a-Si₃₀.₈Ca₃.₈O₆₅.₄ by r2SCAN (remark: a learned potential made the glass) → ε(0) 5.01
a-Y₁₈.₆Zr₁₇.₉O₆₃.₆ by r²SCAN with HSE06's shift (remark: a learned potential made the glass) → calculated Tauc gap 5.16 eV, refractive index at 633 nm 2.096
a-GeSiTeSe (atomic ratio Ge:Si:Te:Se = 31:28:8:33) by r2SCAN (remark: a learned potential made the glass) → ε(0) 13.8
amorphous Si62Al22Ca16 oxynitride with 34% N by r2SCAN (remark: a learned potential made the glass) → ε(0) 7.83
a-Si:H (82 at.% Si and 18 at.% H, 2.139 g/cc) by r²SCAN+rVV10 (remark: a learned potential made the glass) → Young's modulus of elasticity 93.9 GPa, mean coordination number (MCN) 3.99, average bond length 2.354 Å, formation energy E_f 0.234 eV atom⁻¹, hydrostatic pressure P 0.31 GPa
a-GeSbSe (atomic ratio Ge:Sb:Se = 37:24:39) by r²SCAN+rVV10 (remark: a learned potential made the glass) → mass density 5.177 g/cm3, Young's modulus of elasticity 33.4 GPa, mean coordination number (MCN) 3.03, average bond length 2.576 Å, formation energy E_f -0.0484 eV atom⁻¹
a-Hf₂₈.₈La₅.₅O₆₅.₈ by r²SCAN with HSE06's shift (remark: a learned potential made the glass) → calculated Tauc gap 5.47 eV, refractive index at 633 nm 2.082
amorphous Ti53Ta47 oxide by r²SCAN with HSE06's shift (remark: a learned potential made the glass) → calculated Tauc gap 4.26 eV, refractive index at 633 nm 2.234
a-Al₁₅.₄Hf₁₃.₄Sr₁₀.₇O₆₀.₆ by r²SCAN with HSE06's shift (remark: a learned potential made the glass) → calculated Tauc gap 5.68 eV, refractive index at 633 nm 1.833
a-In₃₅.₁Zn₆.₂O₅₈.₈ by r²SCAN with HSE06's shift (remark: a learned potential made the glass) → refractive index at 633 nm 2.151
a-Si₂₃.₈Al₁₂.₃O₅₉.₄N₄.₅ by r²SCAN with HSE06's shift (remark: a learned potential made the glass) → calculated Tauc gap 6.22 eV, refractive index at 633 nm 1.552
a-SiC:H (42 at.% Si, 10 at.% C and 48 at.% H, 1.973 g/cc) by r²SCAN+rVV10 (remark: a learned potential made the glass) → Young's modulus of elasticity 72.1 GPa, mean coordination number (MCN) 4.00, average bond length 2.284 Å, formation energy E_f 0.0829 eV atom⁻¹, hydrostatic pressure P 5.2 GPa
amorphous C79H21 at 2.171 g/cm³ by r²SCAN+rVV10 (remark: a learned potential made the glass) → Young's modulus of elasticity 248 GPa, mean coordination number (MCN) 3.27, average bond length 1.472 Å, formation energy E_f 0.377 eV atom⁻¹, hydrostatic pressure P 2.2 GPa
a-GeSbTeSe (atomic ratio Ge:Sb:Te:Se = 47:9:29:15) by r²SCAN with HSE06's shift (remark: a learned potential made the glass; this method failed a lab check: Tauc gap, between like materials) → calculated Tauc gap 0.438 eV
a-Al₁₆.₄Hf₁₄.₄Zr₉.₂O₃₆N₂₄ by r²SCAN with HSE06's shift (remark: a learned potential made the glass) → calculated Tauc gap 3.59 eV, refractive index at 633 nm 2.229
amorphous As27Ge22Se42Te9 by r²SCAN with HSE06's shift (remark: a learned potential made the glass) → refractive index at 1550 nm 3.101
a-GaGeSbSe (atomic ratio Ga:Ge:Sb:Se = 24:5:5:66) by r²SCAN+rVV10 (remark: a learned potential made the glass) → mass density 4.656 g/cm3, Young's modulus of elasticity 26.8 GPa, mean coordination number (MCN) 2.88, average bond length 2.444 Å, formation energy E_f -0.398 eV atom⁻¹
amorphous Si53C47 at 2.670 g/cm³ by r2SCAN (remark: a learned potential made the glass) → ε(0) 13.7
a-Hf₂₀.₆Si₉.₄Al₇.₅O₄₅N₁₇.₅ by r²SCAN with HSE06's shift (remark: a learned potential made the glass) → calculated Tauc gap 4.11 eV, refractive index at 633 nm 2.099
a-Ta₁₇.₄Ba₆.₄Ga₅.₇Ge₄O₆₆.₅ by r²SCAN with HSE06's shift (remark: a learned potential made the glass) → calculated Tauc gap 4.91 eV, refractive index at 633 nm 1.936
a-Ta₂₃.₅Ti₅.₉O₇₀.₆ by r²SCAN+rVV10 (remark: a learned potential made the glass) → mass density 6.831 g/cm3, Young's modulus of elasticity 97.1 GPa, mean coordination of the cations 5.60, average bond length 1.949 Å, formation energy E_f -3.07 eV atom⁻¹
a-Hf₁₄.₃Si₈.₁Zr₇.₈Al₃.₇O₆₆ by r²SCAN+rVV10 (remark: a learned potential made the glass) → mass density 6.134 g/cm3, Young's modulus of elasticity 123 GPa, mean coordination of the cations 5.56, average bond length 1.999 Å, formation energy E_f -3.45 eV atom⁻¹
amorphous Ge32As25Te43 by r²SCAN+rVV10 (remark: a learned potential made the glass) → mass density 5.235 g/cm3, Young's modulus of elasticity 25.3 GPa, mean coordination number (MCN) 2.92, average bond length 2.599 Å, formation energy E_f 0.0729 eV atom⁻¹
FeNiZrY amorphous alloy (atomic ratio Fe:Ni:Zr:Y = 69:14:9:8) by r2SCAN (remark: a learned potential made the glass) → mass density 7.280 g/cm3, mean coordination number (MCN) 12.3, average bond length 2.709 Å, formation energy E_f 0.0372 eV atom⁻¹
a-AsSbSe (atomic ratio As:Sb:Se = 23:19:58) by r²SCAN+rVV10 (remark: a learned potential made the glass) → mass density 4.819 g/cm3, Young's modulus of elasticity 17.0 GPa, mean coordination number (MCN) 2.50, average bond length 2.536 Å, formation energy E_f -0.105 eV atom⁻¹
a-B₁₈.₈K₁₃.₁Si₇.₉Al₃.₉O₅₆.₃ by r2SCAN (remark: a learned potential made the glass) → ε(0) 5.64
amorphous In50Zn20Ge15Si15 oxide by r²SCAN+rVV10 (remark: a learned potential made the glass) → mass density 5.581 g/cm3, Young's modulus of elasticity 88.4 GPa, mean coordination of the cations 4.90, average bond length 2.013 Å, formation energy E_f -1.95 eV atom⁻¹
a-Zn₂₃.₂Mg₁₀.₇Sn₁₀.₇O₅₅.₄ by r²SCAN+rVV10 (remark: a learned potential made the glass) → mass density 5.550 g/cm3, Young's modulus of elasticity 122 GPa, mean coordination of the cations 4.88, average bond length 2.026 Å, formation energy E_f -1.93 eV atom⁻¹
a-Zn₁₆.₃Ga₁₂.₂Sn₁₂.₂O₅₉.₂ by r2SCAN (remark: a learned potential made the glass) → ε(0) 14.0
amorphous Co83P17 by r2SCAN (remark: a learned potential made the glass) → mass density 8.268 g/cm3, formation energy E_f -0.0670 eV atom⁻¹
a-GeAsSbTe (atomic ratio Ge:As:Sb:Te = 22:29:10:39) by r²SCAN with HSE06's shift (remark: a learned potential made the glass; this method failed a lab check: Tauc gap, between like materials) → calculated Tauc gap 0.551 eV
a-Si₃₈.₅Ca₃.₃O₁₄N₄₄.₂ by r²SCAN+rVV10 (remark: a learned potential made the glass) → mass density 2.951 g/cm3, Young's modulus of elasticity 197 GPa, mean coordination of the cations 4.21, average bond length 1.818 Å, formation energy E_f -1.49 eV atom⁻¹